Ti2In0.25Al0.75N (space group P63/mmc), random alloy by r2SCAN -> formation energy -1.26 eV/atom
tetragonal Mg2CoH5, (201) face, terminated by 2 H (out of CoH4) over half a plane of Mg, CoH2 (out of CoH4) and Mg2H2, from the bulk band edges by HSE06 -> electron affinity 2.62 eV
AgScSe2 (space group P-3m1), zirconium incorporated on the scandium sublattice (ZrSc) by r²SCAN with HSE06 band edges -> zero phonon line (hole capture at charge 0) 1.28 eV, relaxation energy (hole capture at charge 0) 0.19 eV, mean phonon energy (hole capture at charge 0) 25 meV, lower bound on the Huang Rhys factor (hole capture at charge 0) 7.4, classical barrier to nonradiative capture (hole capture at charge 0) 1.62 eV, emission peak if radiative (hole capture at charge 0) 1.10 eV
Ba2CaBi2 (space group Cmc2_1), lanthanum incorporated on the barium sublattice (LaBa), Wyck. 4a, frac. coords. 0 0.04 0 by HSE06 -> transition level above valence band (+1/0) 1.34 eV, transition level below conduction band (+1/0) 0.02 eV
C9H16DyNaO9 (space group P-1) by r²SCAN+rVV10 (remark: 4f levels left out) -> exfoliation energy 11.1 meV/Å², exfoliation energy 12 meV/atom, exfoliation energy without relaxing the layer 14.1 meV/Å², layer ionisation energy 6.34 eV
SnNbS2 (space group P63/mmc), (10-10) surface, ending in Nb over Sn2S4 by r2SCAN -> surface energy 0.96 J/m2
BaSe2O5 (space group P2_1/c), neutral vacancy on the selenium sublattice (VSe), Wyckoff position 4e at (0.19, 0.61, 0.74), Se-rich limit by r2SCAN -> unrelaxed formation energy 8.16 eV, change of net moment 2 μB
monoclinic HfO2 (space group P21/c), In on Hf's site next to S on O's site by PBE0 (remark: a level of In_Hf–S_O may be missing) -> transition level above valence band (+3/+1) 2.21 eV, transition level above valence band (+1/-1) 2.56 eV
La5Cu4AuAl15 (space group I4mm), (1110) face, terminated by 5 Al over La5Al10 by r2SCAN -> work function 3.99 eV
MgCdSe2 (space group R3m), interstitial H, in the growth that favours it most by r²SCAN+rVV10 with HSE06 band edges -> formation energy with Fermi level in mid gap 1.74 eV
ZnCN2 (space group I-42d), indium incorporated on the zinc sublattice (InZn) by HSE06 -> transition level above valence band (+1/-1) 3.11 eV, transition level below conduction band (+1/-1) 1.81 eV
ReOF4 (space group C2/c), (100) surface, ending in 2 F over OF, from the bulk band edges by r²SCAN+rVV10 -> electron affinity 5.57 eV
K2LiAlP2 (space group Ibam), phosphorus self-interstitial (P_i) by r²SCAN with HSE06 band edges -> transition level above valence band (+2/+1) 0.03 eV, transition level below conduction band (+2/+1) 2.61 eV, transition level above valence band (0/-1) 1.34 eV, transition level below conduction band (0/-1) 1.30 eV
2H-WS2 (space group P6_3/mmc), rhenium–vacancy complex (ReW–VW) by r2SCAN -> transition level above valence band (0/-1) -0.01 eV, transition level above valence band (-1/-2) 0.72 eV
NbRh (space group Pmma), (101) face, terminated by Rh over Nb by r2SCAN -> work function 4.39 eV
Mg2GaPN4 (space group Pmn2_1), gallium antisite on the magnesium site (GaMg), at the defect's most favorable μ limit by r²SCAN with HSE06 band edges (remark: further charges may be stable) -> formation energy with Fermi level in mid gap 0.13 eV
wurtzite-stannite Cu2CdSnS4, antimony incorporated on the tin sublattice (SbSn) by r²SCAN with HSE06 band edges -> unpaired electrons (charge +1) 0.00, unpaired electrons (charge 0) 1, unpaired electrons (charge -1) 0.00
BaSr3Ti4O12 (space group P4/mmm), vacancy on the titanium sublattice (VTi), Wyck. 2h, x/a = 0.5, y/b = 0.5, z/c = 0.13, allowed chemical potentials that minimize the defect's E_f by r²SCAN with HSE06 band edges (remark: By its imaginary polar vibration the perfect crystal would distort at 0 K, and these numbers are for the undistorted form) -> formation energy with Fermi level at valence band top (charge +2) 3.12 eV, formation energy with Fermi level at valence band top (charge +1) 3.67 eV, formation energy with Fermi level at valence band top (charge 0) 4.75 eV, formation energy with Fermi level at valence band top (charge -1) 6.09 eV, formation energy with Fermi level at valence band top (charge -2) 7.75 eV, formation energy with Fermi level at valence band top (charge -4) 9.52 eV
BaFeN2 (space group Cmce), (010) surface, ending in Fe over 2 N by r2SCAN -> work function 3.93 eV
Y2CuO4 (space group Cmce), (311) face, terminated by half a plane of O over 2 O and O by r2SCAN -> theoretical gap at face 0.72 eV
TmFeO3 (space group Pnma), (100) surface, ending in 2 O over Tm by r²SCAN+U -> surface energy 1.46 J/m2
ErTiGe (space group P4/nmm), (001) face, terminated by Er over Ge by r2SCAN -> surface energy 0.88 J/m2
Ba3GeO (space group Pnma), (010) surface, ending in half a plane of Ba over BaGe, from the bulk band edges by HSE06 -> electron affinity 1.58 eV
HoPO4 (space group I41/amd), (101) surface, ending in Ho over 2 O, from the bulk band edges by r2SCAN (remark: 4f levels left out) -> ionization energy 5.59 eV